r2SCAN meta-GGA run on alpha-quartz SiO₂, substitutional C on the Si site complexed with substitutional F on the O site, charge +1, C1 symmetry, local vibrational mode: the highest of 4 (remark: its lab check passed, but had no case like this) finished: harmonic wavenumber = 1533 cm-1, harmonic wavenumber (¹³C in place of ¹²C at the defect's C) = 1493 cm-1, harmonic wavenumber (¹⁸O in place of ¹⁶O at an O 1.27 Å from the defect's C) = 1518 cm-1
HSE06 on r2SCAN geometries run on InGaZnO₄ (amorphous, low density, 5.24 g/cm³), Ga atom (bonded to 4 O; 3.41 Å from the defect) at an O vacancy holding two H (charge 0; as two H on metals; the missing O was bonded to 2 In and 2 Zn; nearest metals In at 1.9 Å, In at 2.2 Å, Zn at 2.3 Å, Zn at 2.3 Å and Ga at 3.4 Å) (remark: such values missed their lab check; a learned potential made the glass) finished: quadrupole coupling C_Q of ⁷¹Ga = 24.5 MHz
transition-state theory on HSE06-D3(BJ)//r2SCAN+rVV10 run on Si(100)-(2×1):H with one H per dimer atom, reaction Si-H* + HfCp2Me2 → Si-Hf(C5H5)2Me* + CH4 (HfCp2Me2 = bis(cyclopentadienyl)dimethylhafnium), in-plane cell area 1.18 nm², pressure of the gas 10 Pa (remark: r2SCAN+rVV10 missed its lab check on sticking probabilities) finished: log10 of the net rate per site in s⁻¹, ignoring competing reactions (150 °C) = -5.7, log10 of the net rate per site in s⁻¹, ignoring competing reactions (250 °C) = -5.0, log10 of the net rate per site in s⁻¹, ignoring competing reactions (350 °C) = -4.6, log10 of the net rate per site in s⁻¹, ignoring competing reactions (450 °C) = -4.2
r2SCAN molecular dynamics run on pristine (1̄11) facet of m-HfO₂, one impact of a neutral 15 eV Ar atom, incident along the normal, aimed at a point 0.1 Å from the middle of the widest gap between the top atoms, on a line that passes 0.30 Å from O 2.0 Å below the top and 1.78 Å from Hf 1.5 Å below the top, slab at 0 K, depths below the host's highest atom, negative above it (remark: one trajectory, not a mean) finished: distance from the projectile to its nearest atom (at 1.3 fs) = 3.47 Å, distance from the projectile to its nearest atom (at 8.9 fs) = 3.02 Å, distance from the projectile to its nearest atom (at 16.6 fs) = 2.66 Å, distance from the projectile to its nearest atom (at 24.4 fs) = 2.45 Å, distance from the projectile to its nearest atom (at 33 fs) = 2.05 Å, distance from the projectile to its nearest atom (at 42.1 fs) = 1.88 Å
r2SCAN+rVV10//rev-vdW-DF2 run on reaction Ru(C6H6)(chd)* → Ru(C6H6)* + chd* on Ru(0001) precovered with 7.5 NH per nm², 1.59 nm² cell, chd: 1,3-cyclohexadiene (remark: the same calculation in rev-vdW-DF2 missed its lab check on clean surfaces' barriers; DFT didn't follow the whole path) finished: activation barrier from the adsorbed reactant = 2.26 eV, energy of the transition state relative to the gas-phase reactant = 1.16 eV
optB88-vdW//r2SCAN+rVV10 run on bare Mo(110) surface, MoO2Br2 adsorbed on a full inhibitor layer of aniline (bound by aniline → C6H6N* + ½ H2; 2.6 per nm²), cell footprint 1.54 nm² (remark: not checked against measurements; the adsorbed precursor has a lower state, perhaps behind a barrier; the inhibitors move aside, over an unknown barrier) finished: molecular adsorption energy (negative if bound) = -1.04 eV
HISS run on beta-Si3N4 in P63/m, interstitial Au, net spin 0 μB at charge +1 and 1 μB at charge 0 (remark: such values missed their lab check) finished: relaxation energy (charge +1, from the geometry of charge 0) = 0.97 eV, Huang Rhys factor (charge +1, from the geometry of charge 0) = 14, effective phonon energy (charge +1, along the +1/0 configuration coordinate) = 61 meV, relaxation energy (charge 0, from the geometry of charge +1) = 1.04 eV, Huang Rhys factor (charge 0, from the geometry of charge +1) = 15, effective phonon energy (charge 0, along the +1/0 configuration coordinate) = 61 meV
HSE06 hybrid DFT run on O_i in a-In-Ga-Zn-O (In:Ga:Zn = 1:3:2), at a site where it rests at charge 0 as a peroxide ion, with O bonded to Zn at 1.98 Å, Zn at 2.07 Å, and O bonded to Ga at 1.85 Å, Ga at 2.13 Å (remark: a learned potential made the glass; not checked against measurements, and a related check on crystals missed; a single hole may be bound too weakly; one site in one model; includes a lasting rearrangement of the glass) finished: effective correlation energy U = -0.49 eV